DFT results

## (0001) hexagonal MgGa<sub>2</sub> surface in P6<sub>3</sub>/mmc, no. 194, 3.4 Å slab
r2SCAN+SOC results
electronic density of states near the Fermi level (within about 0.2 eV): 1.313 states/eV per atom

## rhombohedral RuPt in R-3m, no. 166, V<sub>Ru</sub><sup>×</sup>, Pt-rich environment, 32 atoms per supercell
DFT-PBEsol results
energy of formation: 1.6 eV

## cubic CmPd<sub>3</sub> in Pm-3m, no. 221, V<sub>Cm</sub><sup>×</sup>, Cm-rich limit, supercell of 32 atoms
DFT-r2SCAN results
remark: doubtful
energy of formation: 5.7 eV

## Ti4AuGaC2 in P-6m2, Sn substituting for Ga, 1 in 4
DFT-r2SCAN results
electronic density of states near the Fermi level (within about 0.4 eV): 0.535 states/eV per atom

## (110) monoclinic CsPdBr<sub>3</sub> surface in C2/c, no. 15, 19.0 Å slab
DFT-r2SCAN results
electron affinity: 4.1 eV

## (110) tetragonal VPd<sub>2</sub>Cu surface in P4/mmm, no. 123, 3.8 Å slab
DFT-PBEsol results
E<sub>vac</sub> − E<sub>F</sub>: 4.8 eV

## FrZnBi in P-6m2, (11-20) surface, 7.0 Å film
DFT-HSE06 results
electron affinity: 2.6 eV

## triclinic CuPbAsO<sub>4</sub> in P-1, no. 2, Cu<sub>Pb</sub><sup>×</sup>, 28-atom simulation cell
PBEsol+DMFT results
long-time d-shell moment in the paramagnet (maximum over sites): 0.963 Bohr magnetons
max. d-shell μ<sub>inst</sub>: 0.989 Bohr magnetons

## monoclinic ordered NbTe<sub>1.5</sub>Se<sub>1.5</sub> in Pm, no. 6
DFT (LDA) results
remark: doubtful: it includes the strain energy of another functional's geometry
ΔE<sub>f</sub>: -0.5 eV/atom

## Ag3Cu7 in P4mm, (110) surface, 5.8 Å film
DFT-HSE06 results
remark: doubtful: it includes the strain energy of another functional's geometry
specific surface energy: 1.1 J/m²

## ordered Ta<sub>2</sub>W<sub>0.5</sub>Mo<sub>0.5</sub>, slab cut parallel to the (110) plane, ca. 9 Å thick, outermost tungsten exchanged for titanium
DFT-r2SCAN results
calculated band gap: 0.0 eV

## monoclinic Ti<sub>3</sub>VPd<sub>8</sub> in C2/m, no. 12
DFT-PBEsol results
remark: doubtful: it relaxed to a cell whose proportions differ from the given one's by over 8%
net magnetic moment μ: 0.1 Bohr magnetons per atom